DFT results

compound	system	functional	remark	log10 of the site-normalised net rate (s⁻¹) at 150 °C, parallel reactions not considered	log10 of the site-normalised net rate (s⁻¹) at 250 °C, parallel reactions not considered	log10 of the site-normalised net rate (s⁻¹) at 350 °C, parallel reactions not considered	log10 of the site-normalised net rate (s⁻¹) at 450 °C, parallel reactions not considered
hydroxylated monoclinic ZrO2(-111), with 4.5 bridging OH per nm², carrying the product of O-H* + MoO2(acac)2 → O-MoO2(acac)* + Hacac	reaction MoO2(acac)* + H2 → MoHO(OH)(acac)*, surface cell area 1.33 nm², p = 10 Pa	transition-state theory on rev-vdW-DF2//r2SCAN+rVV10	not checked against measurements; the product can fall back, so it assumes a further step that takes 1 s; with estimated vibrations	-18.3	-17.0	-16.1	-15.4
amorphous WO3 with 4.1 OH per nm² (a model of tungsten's native oxide), carrying the product of O-H* + MoO2Br2 → O-MoO2Br* + HBr	reaction MoO2Br* + H2 → (MoO2Br·H2)* (with its H-H bond parted), 1.46 nm² cell, gas at 10 Pa	transition-state theory on HSE06-D3(BJ)//r2SCAN+rVV10	not checked against measurements; a spin crossing wasn't calculated; one patch of a glass that a learned potential made; the path was followed in a higher electronic state; the product can fall back, so it assumes a further step that takes 1 s; with estimated vibrations	-17.7	-13.9	-11.2	-9.3